Computed values

Q: What does r2SCAN give for monoclinic RbVS2O8 (space group C2/m)?
A: The density is 3.140 g/cm^3, the average nearest-neighbour interatomic distance is 1.637 angstrom, the lattice parameter a is 8.258 angstrom, the b is 5.167 angstrom, the unit cell dimension c is 8.172 angstrom and the lattice parameter β (conventional cell) is 94.82 degrees.